optB88-vdW//rev-vdW-DF2 predicts that H₂O₂(ads) → OOH(ads) + H(ads) on Me-amd-precovered (2.5 nm⁻²) Ir(111) (1.61 nm² cell, Me-amd: N,N'-dimethylacetamidinate) (remark: the same calculation in rev-vdW-DF2 missed its lab check on clean surfaces' barriers; it binds differently on the clean surface; the clean surface's cell may differ in width) has an energy of the transition state less that on the clean surface, both relative to the gas of -0.39 eV. PBE0-D3(BJ)/SMD//B3LYP-D4 gives the aqueous cleavage of the Si-O bond of Si(OSiH3)3-OSiH3 (a cluster model of SiO2) by HF2⁻ with NH4⁺ (3 further explicit waters, etchant at 1 mol/L, its parts already together, an alternative to the lowest path found, associative path) (remark: this method missed its lab check) a Gibbs energy barrier at 25 °C (largest rise from the reactants or any minimum reached first) of 63.7 kJ/mol. PBEsol on HSE06 geometries gives cadmium replacing silicon (Cd(Si)) in 4H-carborundum (4H polytype, charge 0, spin 1, on the hexagonal site of Si, about Cs symmetry, nucleus: Cd with 4 C at 2.11 to 2.20 Å, part of the defect, 2.18 Å from the atom with the most spin) (remark: the isotropic part lacks core polarization) an isotropic ¹¹¹Cd hyperfine coupling a of 116 MHz and an axial ¹¹¹Cd hyperfine coupling b (A∥ = a + 2b) of 34.5 MHz. ωB97M-V/SMD//B3LYP-D4 predicts that water-induced Si–Ge bond scission in aqueous Si(GeH₃)(OH)₂-GeH₃ (a molecular model of SiGe) (extra explicit H2O: 2, medium: pure water, mechanism: associative) (remark: this method missed its lab check) has a Gibbs energy of the reactant complex relative to the separated reactants (25 °C) of 10.0 kJ/mol, a Gibbs energy of the first transition state relative to the separated reactants (Si-O forms, 25 °C) of 54.9 kJ/mol, a Gibbs energy of the first intermediate relative to the separated reactants (adduct, 25 °C) of 52.7 kJ/mol, a Gibbs energy of the second transition state relative to the separated reactants (Si-Ge breaks, 25 °C) of 72.4 kJ/mol, a Gibbs energy of the second intermediate relative to the separated reactants (with the bond broken and a new group on the center, 25 °C) of 71.2 kJ/mol and a Gibbs energy of the third transition state relative to the separated reactants (H transfer, 25 °C) of 79.5 kJ/mol.